Calculated properties

Crystal & Space group & Case & Functional & Remark & Calculated bandgap [eV] \\
\hline
tetragonal BaSrCa$_2$Te$_8$ & P422 & - & LDA & doubtful: the gap is so narrow that the bands may be crossed or inverted & 0.1 \\
CaY5Se6 & C2/m & (010) surface, 12.1 Å film & r²SCAN & - & 0.0 \\
tetragonal Zn$_2$GaPN$_4$ & I-4 & (100) facet, thickness t = 6.7 Å & HSEsol & doubtful: the cell's symmetry or starting geometry may have kept it from a lower structure & 1.2 \\
Sc4InGa & Amm2 & - & r2SCAN+SOC & - & 0.0 \\